{"compound": "WMoTe2S2", "system": "two-dimensional (2D) nanosheet", "method": "DFT-HSE06", "electron affinity [eV]": 3.54}
{"compound": "Hf2CN", "space_group": "R-3m", "system": "(10-10) surface, 3.7 Å film", "method": "DFT-PBEsol", "density of states within about 0.2 eV of the Fermi level [states/eV per atom]": 0.597}
{"compound": "Zn4Se3S", "space_group": "Pm-3m", "method": "DFT-r2SCAN", "density [g/cm³]": 6.064, "mean distance to the nearest neighbour [Å]": 2.628, "lattice constant a [Å]": 5.257, "mean distance from Zn to its 6 nearest neighbours [Å]": 2.628}
{"compound": "tetragonal ReSTe", "space_group": "I-4m2, No. 119", "system": "neutral Te vacancy (V_Te), 24-site supercell", "method": "DFT-PBE", "remark": "doubtful", "net spin moment of the cell [μB]": 0.111, "largest spin moment on one atom [μB]": 0.064}
{"compound": "InCu3O2", "space_group": "R-3m", "system": "(0001) surface, 9.7 Å film", "method": "DFT-PBEsol", "work function [eV]": 4.71}
{"compound": "monoclinic Te5Se", "space_group": "C2, No. 5", "system": "(1 0 0) slab, t_film = 11.8 Å", "method": "DFT-PBEsol", "mean distance to the nearest neighbour [Å]": 2.739, "distance between the film's outermost nuclei [Å]": 10.40, "shortest distance between two atoms [Å]": 2.620}
{"compound": "hexagonal TaMoS2Te2", "space_group": "P-6m2, No. 187", "system": "neutral S vacancy (V_S), 24-site supercell", "method": "r²SCAN+rVV10", "remark": "doubtful", "density of states within about 0.4 eV of the Fermi level [states/eV per atom]": 0.336}
{"compound": "rhombohedral Li3Ga2", "space_group": "R-3m, No. 166", "system": "(0001) slab, t_film = 18.4 Å", "method": "DFT (LDA)", "work function [eV]": 4.25}